| crystal | space group | system | method | remark | result |
|---|---|---|---|---|---|
| Sc3PtGa5 | P-62m | (10-10) surface, 11.4 Å film | r²SCAN+SOC | doubtful: it includes the strain energy of another functional's geometry | surface energy 1.6 J/m² |
| Hf4ZrSSe9 | P3m1 | neutral Hf vacancy (site 1 of 4), 45-atom cell | r²SCAN+D3(BJ) | doubtful: the moment doesn't fit the electron count, so bands are partly filled on this k-mesh | net spin moment of the cell 2.25 μB; largest spin moment on one atom 0.298 μB |
| HgZnS2 | R3m | (11-20) surface, 7.9 Å film | PBEsol | - | surface energy 0.3 J/m² |
| Cd2HgZn3S6 | P3m1 | neutral Cd-site vacancy (site 1 of 2), 36-atom cell, μi = μi(pure element) | r²SCAN+D4 | doubtful | defect formation energy 4.1 eV |
| YRu2CP(100) surface | Cmcm | 7.5 Å thick | HSE06 | - | computed band gap 0.0 eV |
| Al4PAsSb2 | P3m1 | - | HSE06 | - | energy of formation -0.4 eV per atom |
| LaY3N4 | Pm-3m | - | PET-OMat-S (machine-learned potential) | - | volume 16 Å³ per atom |
| HfNb5C3N3 | P3m1 | substitutional Pb on the Hf site, 1/4 substitution | N12 | - | density of states within about 0.4 eV of the Fermi level 0.349 states/eV per atom |
| Ti3Pt5(110) surface | P4/mmm | 4.7 Å thick | PBEsol | - | work function 4.6 eV |
| Y8Sb3PTe4 | R-3m | neutral Sb-site vacancy, 32-atom cell, μi = μi(pure element) | SevenNet-l3i5 (machine-learned potential) | - | defect formation energy 3.0 eV |
| Al6C3N2 | R-3m | substitutional P on the C site (4-fold site), 1/12 substitution | GAM | - | computed gap between filled and empty levels 0.000 eV |
| Au6GeBi2(0001) surface | P-3m1 | 5.8 Å thick | PBEsol | - | surface energy 0.7 J/m² |
| Ge9Si7 | Cm | substitutional Al on the Ge site (site 8 of 9), 1/18 substitution | PET-OMAD-S (machine-learned potential) | - | substitution energy 0.3 eV |
| Ba9In4N | P-1 | - | HISS | - | density of states within about 0.4 eV of the Fermi level 0.869 states/eV per atom |
| RhAl8 | I4/mmm | - | r²SCAN+SOC | - | volume 15 Å³ per atom |
| PtCu4Ga(10-10) surface | P-3m1 | 7.2 Å thick | SG4 | - | density of states within about 0.2 eV of the Fermi level 0.399 states/eV per atom |
| Pt2Ni5Ga2 | C2/m | (100) surface, 10.5 Å film | BLYP | - | density of states within about 0.2 eV of the Fermi level 1.310 states/eV per atom |
| CaRh2GeP | I4mm | - | r²SCAN | - | volume 17 Å³ per atom |
| Nb2Fe | I4/mcm | - | LDA | doubtful: it includes the strain energy of another functional's geometry | energy of formation -0.1 eV per atom |
| YTi2Rh3 | P4/mmm | - | MACE-MPA-0 (machine-learned potential) | - | elastic constant C44 29.83 GPa; Poisson's ratio (Hill average) 0.379; longitudinal speed of sound in a polycrystal 4.795 km/s; transverse speed of sound in a polycrystal 2.118 km/s; elastic Debye temperature 277.7 K |
| BaAuAgGe2 | I-4m2 | neutral Au-site vacancy, 25-atom cell, μi = μi(pure element) | r²SCAN+SOC | doubtful: it includes the strain energy of another functional's geometry | defect formation energy 1.1 eV |
| SrYAgSSe2(110) surface | Cmcm | 7.8 Å thick | HSE06 | - | computed band gap 2.8 eV |
| Fe3Co2Ni | P3m1 | (11-20) surface, 6.1 Å film | HISS | not the ground state; doubtful: the cells may be in different spin or electronic states, so their differences needn't come from the stated change | density of states within about 0.2 eV of the Fermi level 0.167 states/eV per atom; spin polarisation near the Fermi level 33.23 % |
| Sr3CaSn2O8 | Amm2 | - | r²SCAN | doubtful | hole mass (harmonic mean over directions) 1.374 m_e |